[hybrid DFT (HSE06)] MgNbCo2 in P4/mmm, on the lattice of MgNbPt2: calculated band gap = 0.0 eV
[hybrid DFT (HSE06)] orthorhombic CdMgSe₃Zn in No. 44: calculated band gap = 2.3 eV
[HISS+SOC] tetragonal AuPd₂Zr in No. 139, at 5 GPa: density of states within about 0.2 eV of the Fermi level = 0.264 states/eV per atom, mean Fermi velocity = 7.168 10⁵ m/s
[PET-MAD-S 1.6 (machine-learned potential)] Zr2AgCu in P4mm: volume = 19 Å³ per atom
[DFT (r2SCAN)] monoclinic GeMg₂O₆Sn in No. 12: static dielectric constant = 18
[DFT (r2SCAN)] orthorhombic AuBa₄Mg₂PdSn₄ in No. 44: density = 5.695 g/cm³, mean distance to the nearest neighbour = 3.037 Å, lattice constant a = 4.797 Å, lattice constant b = 20.11 Å, lattice constant c = 8.318 Å, mean distance from the Pd site to its 3 nearest neighbours = 2.720 Å
[DFT (r2SCAN)] rhombohedral La₂PSe in No. 166: volume = 28 Å³ per atom
[DFT (r2SCAN)] In3AlAs2Sb2 in Cmm2: formation energy = -0.3 eV per atom
[PET-OMat-S (machine-learned potential)] hexagonal Ag₄Al₂HfTi in No. 187: bulk modulus = 109 GPa
[rMS-RPBEl] orthorhombic NiPdV₄ in No. 65: density of states within about 0.2 eV of the Fermi level = 1.014 states/eV per atom
[PET-OMat-S (machine-learned potential)] AgCoP in P4/nmm: volume = 14 Å³ per atom
[PET-OMAD-S (machine-learned potential)] tetragonal GeYZr in No. 129: volume = 22 Å³ per atom